Calculated properties

[r²SCAN ΔSCF] glassy InGaZnO4, O atom (of a hydroxyl; neighbours Zn at 1.97 Å (which has 4 O), Zn at 2.15 Å (5 O), Ga at 2.18 Å (6 O); H at 0.983 Å; 0.98 Å from the defect) at interstitial H (charge -1; as a hydroxyl; nearest metals Zn at 2.5 Å, Ga at 2.6 Å, Ga at 2.6 Å, Zn at 2.7 Å and In at 3.0 Å) (remark: a learned potential made the glass; it may ionize in a larger cell; metals trap two of the electrons, and in HSE06 such forms are almost never as stable as charge +1; includes a lasting rearrangement of the glass; without the cell's charged background, about 0.2 eV higher per unit of positive charge): oxygen 1s core-level binding energy minus its mean value in the film without defects = 0.90 eV